non-spin-polarized r2SCAN+rVV10//rev-vdW-DF2 run on the reaction CO2* → CO* + O* on Ir(211) (remark: the same calculation in rev-vdW-DF2 missed its lab check; these minima needn't be the lowest) finished: forward barrier from the local minimum just before the transition state = 0.110 eV, reverse barrier from the local minimum just after the transition state = 1.298 eV
PBEsol ΔSCF on r2SCAN+rVV10 geometries run on monoclinic HfO2(001) after fluorination, with 7.6 F atoms/nm² in bridge sites, surface Hf atom (bonded to 4 O and 2 F; 1.1 Å below the surface's top heavy atom; one of 4 alike) (remark: its lab check passed, but had no case like this; one of several forms of this termination; the surface is metastable, as it has a lower form; less sure for a transition metal in a compound) finished: core-level Hf 4f7/2 binding-energy shift (relative to the substrate's own line) = 0.19 eV